alpha-As2Se3, substitutional germanium on the selenium site (GeSe), 4e site, 2-fold As coordination, ⟨d⟩ = 2.43 Å
functional: HSE06
remark: a charge may not be stable
transition level above valence band (0/-1): 1.28 eV
transition level below conduction band (0/-1): 0.78 eV
transition level above valence band (-1/-2): 1.51 eV
transition level below conduction band (-1/-2): 0.55 eV